According to r2SCAN on r2SCAN+rVV10 geometries, a surface Si atom (bonded to 3 N, and to C of the adsorbate; 0.2 Å below the adsorbate-free surface's top heavy atom; Si-N 1.71 to 1.88 Å, Si-adsorbate C 1.83 Å) beside reacted hexafluorobutadiene (split into C2F3 (on N and Si), C2F2 (on N and Si) and F (on Si)) on pristine β-Si3N4(0001) (coverage 0.67 per nm²) (remark: the surface is metastable, as it has a lower form; other products may be lower) has a Bader charge of Si (ground state) of 2.98 e and a Bader charge of Si (with the core hole, counting its charge) of 2.65 e.
At the r2SCAN on r2SCAN+rVV10 geometries level, a surface Si atom (bonded to 4 O, and to N of the adsorbate; 1.4 Å below the adsorbate-free surface's top heavy atom) beside intact adsorbed Zr(NMe2)4 on dehydrated amorphous SiO2 with strained, exposed Si sites and 1.4 free OH/nm² (coverage 0.69 per nm²) (remark: one small patch, and a learned potential made the glass; the surface is metastable, as it has a lower form) shows a Bader charge of Si (ground state) of 3.20 e and a Bader charge of Si (with the core hole, counting its charge) of 3.23 e.
According to r2SCAN on r2SCAN+rVV10 geometries, a surface Si atom (bonded to 3 Si, and to N of the adsorbate; 0.3 Å below the adsorbate-free surface's top heavy atom) beside intact adsorbed SiH2(NHtBu)2 on bare Si(100) slab with p(2×2) dimer buckling (coverage 0.42 per nm²) (remark: at best metastable, as a reacted form is lower) has a Bader charge of Si (ground state) of 0.37 e and a Bader charge of Si (with the core hole, counting its charge) of -0.50 e.
At the r²SCAN level, the carbon–sulfur complex (C_Si–S_C) in 4H-silicon carbide (4H polytype, charge 0, on the C site with 4 Si at 1.88 to 1.90 Å and the Si site with 4 C at 1.88 to 1.89 Å, atom: Si with 3 C at 1.85 Å and 1 S at 2.14 Å, 2.1 Å from the defect) shows a Bader charge of Si (ground state) of 2.72 e and a change in the Bader charge of Si (from the perfect crystal) of -0.01 e.
At the r2SCAN on r2SCAN+rVV10 geometries level, a Si atom (in C3H9Si; bonded to 3 C, and to O of the surface) of reacted SiMe3Cl (split into C3H9Si (on O) and Cl (on Al)) on hydroxylated α-Al2O3(1-102), with 4.1 terminal OH and 4.1 bridging OH per nm² (coverage 0.82 per nm²) (remark: other products may be lower) shows a Bader charge of Si (ground state) of 2.89 e, a Bader charge of Si (with the core hole, counting its charge) of 2.14 e and an adsorbate's gain of Bader electrons with the core hole (which overstates the charge transfer) of 0.21.